Simulation summary

Within r²SCAN, an O atom (bonded to 3 In and 1 Zn at 1.95 to 2.24 Å) in amorphous InGaZnO$_{4}$ quenched at 270 K/ps (pristine, quenched model 3) (remark: such values missed their lab check; a learned potential made the glass) is found to have a C_Q (e²qQ/h) of ¹⁷O of 1.74 MHz and an asymmetry parameter of the nuclear quadrupole interaction of 0.55.